Simulation summary

With r²SCAN, we obtain for As on Si's site next to In on Si's site in diamond cubic Si (Fd-3m) (in its lowest form at each charge) a minimum principal component of the elastic dipole tensor for q = 0 (positive = expansive) of 7.8 eV, an intermediate principal elastic dipole component, charge 0 (sign convention: positive = expansive) of 8.4 eV and a largest principal value of the elastic dipole tensor in charge state 0 (positive for lattice expansion) of 8.4 eV.
Calculations on an ordered monolayer of the carboxylic acid C12H24O3 (R-COOH → RCOO* + ½ H2, R = 11-hydroxyundecyl) on pristine W(110) with rev-vdW-DF2 (remark: not checked against measurements; a small difference, which magnifies errors) yield an energy change per molecule added on taking the packing density from 4.04 to 4.72 per nm² (negative if energy is released) of -3.5 eV.
Calculations on an In atom (bonded to 4 O and 1 H; to 5 O without the defect; 2.05 Å from the defect) at an O vacancy holding one H (charge +1; as H on metal; the missing O was bonded to 3 In; nearest metals In at 2.1 Å, In at 2.2 Å, In at 2.6 Å, Zn at 3.3 Å and Zn at 3.5 Å) in amorphous In-Ga-Zn oxide (In:Ga:Zn = 3:1:2) with LAK on r2SCAN geometries (remark: such values missed their lab check, which had only other elements; a learned potential made the glass) yield a ¹¹⁵In NQCC (C_Q) of 277 MHz.
Calculations on the fcc Cu Σ9 (221)[1-10] symmetrical tilt grain boundary containing Sc (replacing Cu, 5.21 solute atoms per nm²) with PBEsol + Landauer transport (remark: the same calculation in r2SCAN missed its lab check on pure metals' clean boundaries; the solute changed the boundary's structure; may not be converged) yield an excess specific resistance relative to the clean boundary of 0.239 fΩ m², an areal resistance of 0.485 fΩ m², an average electron reflection coefficient of 35.7 % and an area-normalized Landauer conductance of 0.7346 ×10¹⁵ S/m².
Calculations on the gas-phase reaction Si(OCH3)3(CH2CH2CH3) + Si(OH)(OSiH3)3 → Si(OCH3)2(CH2CH2CH3)(OSi(OSiH3)3) + CH3OH (second reactant: a molecular model of a lone silanol; surface modeled: silica) with PW6B95-D3(BJ)//ωB97X-D3(BJ) (remark: not checked against measurements) yield a ΔH‡(298 K) relative to separated reactants on the singlet surface of 45.7 kJ mol⁻¹.
With rev-vdW-DF2, we obtain for Ru_Si in CoSi2(110) (Co/Si-terminated, site depth 1.9 Å) a Δz of Ru from the topmost clean-surface atoms (positive outward) of -1.80 Å, a shift of Ru from its lattice site of 0.07 Å, a minimum Ru–Co interatomic distance of 2.33 Å, a minimum Ru–Si interatomic distance of 2.61 Å, a Bader charge on Ru of -0.14 e and a greatest distance moved by a host atom of 0.10 Å.
With PBE0-D3(BJ) on r2SCAN+rVV10 geometries, we obtain for the reaction Al-N + NH3 → Al-NH2 + H-N of one molecule with one Al-N bond in amorphous AlN (at one 1.9 Å bond picked as typical, with the attacked Al bonded to 4 N, and the leaving N to 4 Al at angles of 112°, 116° and 121° to the bond) (remark: barely checked against measurements; a learned potential made the glass; other bonds change too; probably about 0.2 eV too low, to judge by coupled cluster on molecules; the search is unsure in glasses with a metal; the attacked bond doesn't fully break) a TS energy (relative to the isolated molecule and bare glass) of 3.83 eV.
With r2SCAN on r2SCAN+rVV10 geometries, we obtain for a surface Ru atom (bonded to 9 Ru, and to C and Si of the adsorbate; 0.2 Å above the adsorbate-free surface's top heavy atom) beside reacted SiMe3(NHSiMe3) (split into C5H16NSi2 (on Ru) and CH3 (on Ru)) on pristine Ru(0001) (at a coverage of 0.99/nm²) (remark: other products may be lower) an atoms-in-molecules (AIM) charge on Ru in the ground state of -0.13 e and a Q_Bader of Ru (final state, incl. core-hole charge) of -0.40 e.
Calculations on an isolated slab with 6 metal-atom layers built from bulk ferroelectric Pca21 ZrO2 in the (010) orientation (c as the polar axis, uptake of 3 H2O per surface in a 27 Å² cell) with one-shot HSE06 on r2SCAN+rVV10 orbitals and geometries (remark: not checked against measurements; some molecules are loosely bound and turn easily; sensitive to the arrangement of H; the k-mesh can miss a band edge) yield an IP (average of both sides) of 7.17 eV, a mean of the top- and bottom-surface EAs of 1.46 eV and a calculated band gap (counting any surface states) of 5.70 eV.
Calculations on the reaction [C2H5O]* + MoCl5 → Cl* + [C2H5O]MoCl4 at a full inhibitor layer of ethanol (bound by EtOH + OH* → C2H5O* + H2O; 5.6 per nm²), less one molecule per cell, on Cu2O(100) with bridging OH at an areal density of 5.6/nm², standing in for copper's native oxide (A = 1.43 nm², P = 10 Pa) with transition-state theory on r2SCAN+rVV10 (remark: not checked against measurements; from a constrained structure, not a true saddle; in the adsorbed product the ligand only bridges to the surface; other bonds change too; with estimated vibrations) yield a log10(r_net / s⁻¹) per site at 250 °C, competing reactions neglected of 4.1, a log10(r_net / s⁻¹) per site at 400 °C, competing reactions neglected of 4.1 and a log10(r_net / s⁻¹) per site at 550 °C, competing reactions neglected of 4.0.
Calculations on the reaction Ru(PhEt)(Et-chd·H)* + H2 → Ru(Et-chd·H)(H2)* + PhEt (with further changes of bonds) on amorphous Al2O3 with 7.2 OH per nm², carrying the product of O-H* + Ru(PhEt)(Et-chd) → O-Ru(PhEt)(Et-chd·H)* (1.11 nm² cell) with r2SCAN+rVV10 (remark: one patch of a glass that a learned potential made; the slab has a lower form) yield a lower bound for the imaginary normal-mode frequency of the first-order saddle point of 235 1/cm and a zero-point energy correction to the transition-state energy relative to the separated reactants of 0.07 eV.
Calculations on C11b Ni2Ta with RPBE + Boltzmann transport with electron-phonon scattering (remark: the same calculation in r2SCAN missed its lab check on Hall coefficients for a constant mean free path; the lattice has imaginary phonons at 295 K in one or more functionals) yield a low-field ordinary Hall constant at 295 K for a field applied along the a direction (positive if hole-like) of 3.71 ×10⁻¹⁰ m³/C, a weak-field ordinary Hall constant at 295 K for a c-axis field (positive if hole-like) of 3.60 ×10⁻¹⁰ m³/C, an ordinary RH at 295 K (low-field limit, directional average, negative if electron-like) of 3.68 ×10⁻¹⁰ m³/C and a phonon-limited Hall mobility at 295 K from direction-averaged transport coefficients of 20 cm²/Vs.
With HSE06, we obtain for a complex of Hf-site Si and O-site N in o-hafnia (Pca21, orthorhombic) (most stable geometry for each charge state) (remark: its two charges lie on unlike sites or axes; not checked against measurements) a thermodynamic transition level ε(+1/-1) relative to the valence band maximum at a hydrostatic volumetric strain of -1.5% of 2.340 eV, a thermodynamic transition level ε(+1/-1) relative to the valence band maximum at a hydrostatic volumetric strain of +1.5% of 2.311 eV, a thermodynamic transition level ε(+1/-1) relative to the valence band maximum under -2% biaxial strain in the (001) plane of 2.415 eV, an ε(+1/-1) − E_VBM under [100] uniaxial stress at -1% strain of 2.333 eV and an ε(+1/-1) − E_VBM under [100] uniaxial stress at +1% strain of 2.313 eV.
With CCSD(T)//ωB97X-D3(BJ), we obtain for the gas-phase dissociative electron attachment e⁻ + SiMe2(SMe) → SiMe2⁻ + SMe (remark: not checked against measurements) an Eth (thermochemical, 0 K) of 2.22 eV.
With ωB97M-V/SMD//B3LYP-D4 with no outer waters, we obtain for [Zn(C5H5N)(H2O)5]2+ (solvent: water) (octahedral, singlet, ligand bound by 1 ring N; ligand, in any protonation state: pyridine) an energy of the highest occupied molecular orbital of -10.030 eV, an energy of the lowest unoccupied molecular orbital (which may be diffuse) of 0.318 eV, a continuum solvation free energy ΔG_solv of -828.5 kJ mol⁻¹ and a total dipole moment (COM origin) of 11.33 D.
Calculations on the (10-12) face of tantalum disilicide (P6422, hexagonal) (outer planes as cut: Si/Si2/Si/TaSi at depths of 0.0/0.5/0.9/1.3 Å) with rev-vdW-DF2 (remark: not checked against measurements) yield a surface formation energy (at mid-range chemical potentials) of 2.17 J/m^2, a surface formation energy (Si-poor limit) of 2.26 J/m^2 and a surface formation energy (Si-rich limit) of 2.08 J/m^2.
With rev-vdW-DF2, we obtain for solid Zn(tBu)2 (molecular crystal, space group Pnma, Z = 4) a density of 1.267 g cm⁻³, a min(a, b, c) of 9.456 Å, a second-smallest lattice parameter, median(a, b, c) of 9.700 Å, a longest cell axis length of 10.263 Å and a lowest Γ-point optical phonon wavenumber of 30 1/cm.
With RPBE//rev-vdW-DF2, we obtain for COOH* → CO2* + H* on Al/Ni-terminated NiAl(110) (remark: not checked against measurements) a surface reaction energy ΔE, each adsorbate in its own cell of -0.13 eV.
Calculations on B-substituted wurtzite Al0.67Sc0.33N (2.08% cation-site substitution) (unstressed, one Al31Sc16BN48 SQS, uniform polarity inversion across the flat-layer hexagonal state) with r²SCAN (remark: not checked against measurements) yield an energy barrier for polarization reversal of 104.5 meV per formula unit and a ΔE between final and initial polarization states, E_final − E_initial, with dopants kept on their original sites of 5.7 meV per formula unit.
With r2SCAN+rVV10 with HSE06 band edges, we obtain for a Cr interstitial in orthorhombic germanium selenide (under the most favourable growth conditions for the dopant, Δμ_Cr = -1.56 eV relative to the elemental phase) (remark: a lower state may be missing; not checked against measurements) a formation energy in the +3 charge state with the Fermi level at the valence band maximum of 1.50 eV, a formation energy in the +2 charge state with the Fermi level at the valence band maximum of 1.44 eV, a formation energy in the +1 charge state with the Fermi level at the valence band maximum of 1.98 eV, a formation energy in the 0 charge state with the Fermi level at the valence band maximum of 2.96 eV and a defect formation enthalpy with the Fermi energy at midgap of 2.65 eV.
Calculations on solid Mg(C13H25N2)2 (C13H25N2 has SMILES CC(=CC(C)=NC(C)(C)C)[N-]C(C)(C)C) (molecular crystal, space group P21/c, 4 formula units per primitive cell) with rev-vdW-DF2 yield a d_avg(Mg–N) of 2.101 Å, a shortest C···H contact between neighbouring molecules of 2.66 Å, a shortest intermolecular d(H···H) of 2.13 Å and a shortest intermolecular d(C···C) of 3.44 Å.
Calculations on Pd3LaS4 (Pm-3n, cubic) (structure optimized with r2SCAN) with HSE06 yield a vF (Fermi-surface average) of 4.15 ×10⁵ m/s.
With PBEsol (partly with r2SCAN force constants) + T-matrix and Boltzmann transport, we obtain for B-site P in cubic boron nitride (charge state +1, 1 unpaired electron, free-carrier scattering neglected, defect concentration 1 × 10²⁰ cm⁻³) (remark: the same calculation in r2SCAN missed its lab check on dopants that give free carriers; the defect's scattering is probably a little low; leaves out scattering by the defect's spin or reorientation) a drop in κ_lat at room temperature of 46 % and a thermal resistivity increment ΔW (300 K) of 1.0 m K/kW.
Calculations on the N vacancy in β-silicon nitride (P63/m, hexagonal) (N site type: 3 × Si at mean 1.74 Å, spin polarization 1 μB at q = 0 and 0 μB at q = -1, metastable minimum used for q = 0) with r²SCAN (remark: such energies were too low in their lab check) yield a vertical transition energy for radiative electron capture, initial charge state 0 of 1.54 eV, a vertical optical ionization energy, electron to the conduction band, initial charge state -1 of 3.53 eV, a classical (Franck-Condon) emission energy for radiative hole capture at charge -1 of 1.46 eV and a vertical absorption energy for exciting a valence band electron to the defect at charge 0 of 3.45 eV.
With HSE06 on r2SCAN geometries, we obtain for an In atom (neighbours O at 2.07, 2.11, 2.12, 2.17 and 2.17 Å; nearest metal Zn at 2.95 Å; 3.2 Å from the defect) at interstitial H (charge 0; as H on metal; nearest metals Zn at 1.9 Å, Zn at 2.2 Å, Zn at 2.7 Å, Zn at 2.7 Å and Zn at 2.9 Å) in non-crystalline In-Zn oxide of metal composition In:Zn = 1:3 (remark: a learned potential made the glass; this method's Ga and In couplings were 30 to 70% too small in two measured radicals; the isotropic part lacks core polarization; this form is never the stable one in HSE06) an A_iso(¹¹⁵In) of -25.2 MHz, a ¹¹⁵In HFCC (smallest-magnitude principal component) of -24.8 MHz, an A_mid(¹¹⁵In) (hyperfine principal value of intermediate magnitude) of -24.9 MHz and a principal hyperfine parameter Aii of ¹¹⁵In (largest in magnitude) of -26.0 MHz.
Calculations on the elementary step cyclo[C(CH2CH3)(O)CHCHCHCH]* + O* -> cyclo[C(CH2CH3)(O)CHCCHCH]* + OH* on the Ir(211) surface with harmonic transition-state theory on optB88-vdW//rev-vdW-DF2 (remark: the same calculation in rev-vdW-DF2 missed its lab check on barriers) yield a log₁₀(k1/s⁻¹), forward step, per site with θ = 1 for each adsorbed reactant, T = 200 °C of -8.4, a log₁₀(k1/s⁻¹), forward step, per site with θ = 1 for each adsorbed reactant, T = 300 °C of -4.7, a log₁₀(k1/s⁻¹), forward step, per site with θ = 1 for each adsorbed reactant, T = 400 °C of -2.1 and a log10 of the reverse rate constant in s⁻¹ at 300 °C, per site at unit coverages of 1.4.
With r²SCAN, we obtain for Gd–Si co-doped polar o-phase HfO2 (Pca2_1) with Gd on 6.25% and Si on 3.12% of cation sites, compensated by vacancies on 1.56% of O sites (zero external stress, single Hf29Gd2SiO63 SQS cell, concerted ferroelectric switching by O migration across the cation layers via Pbcm) (remark: not checked against measurements) an energy barrier for polarization reversal of 160.5 meV per formula unit, a ΔE between final and initial polarization states, E_final − E_initial, with dopants kept on their original sites of 12.0 meV per formula unit and a spontaneous polarization Ps (half the switched charge along c) of 71.6 μC/cm².
With ωB97X-D3(BJ), we obtain for the transition state for the gas-phase protolysis reaction SiH4 + HCl → SiH3Cl + H2 (singlet reaction channel) a d(Si–H) of the breaking bond of 1.71 Å, a bond order (Mayer) of the Si–H bond undergoing cleavage of 0.41, a d(H–Cl) of the breaking bond of 1.73 Å, a bond order (Mayer) of the H–Cl bond undergoing cleavage of 0.27, a bond-forming Si···Cl distance of 2.50 Å and a Mayer bond order (MBO) of the Si–Cl bond being formed of 0.56.
Calculations on the V_Ru–C complex in ruthenium monosilicide (Pm-3m, cubic) (C neighbouring 2 Si and 3 Ru, vacancy creation included, C from CH4 precursor giving off H2, Ru removed to its elemental phase) with r²SCAN (remark: not checked against measurements) yield an energy of solution ΔE_sol (ZPE not included) of 5.84 eV and a dissolution energy including zero-point vibrational energy of 5.30 eV.
Calculations on (ethylcyclopentadienyl)(pyrrolyl)ruthenium adsorbed on a full inhibitor layer of bis(dimethylamino)dimethylsilane (bound by SiMe2(NMe2)2 + H* → SiC4H12N* + C2H7N; 0.7 per nm²) on methylated amorphous SiO2 with 2.8 Si-CH3/nm² and 1.4 OH/nm² (model of SiOCH) (A = 1.45 nm² per cell) with ωB97M-V//r2SCAN+rVV10 (remark: not checked against measurements; one patch of a glass that a learned potential made; the slab may have a lower form) yield a molecular E_ads, negative for exothermic adsorption of -0.79 eV.
Calculations on an In atom (bonded to 5 O; 3.48 Å from the defect) at an O vacancy (charge 0; the missing O was bonded to 1 In and 3 Ga; nearest metals Ga at 1.3 Å, In at 2.2 Å, Ga at 2.4 Å, Ga at 3.0 Å and In at 3.5 Å) in amorphous In-Ga oxide (In:Ga = 1:5) with r²SCAN (remark: such values missed their lab check, which had only other elements; a learned potential made the glass) yield a ¹¹⁵In NQCC (C_Q) of -191 MHz and an asymmetry ηQ of the quadrupole coupling tensor of 0.23.
Calculations on the Ca + Cr system (two neutral atoms in free space) (lowest-lying state found, central collision (b = 0), energy in the centre-of-mass frame) with scalar-relativistic LDA (remark: not checked against measurements) yield an internuclear separation at closest approach for E = 1000 eV of 0.4875 Å and an internuclear separation at closest approach for E = 3000 eV of 0.3268 Å.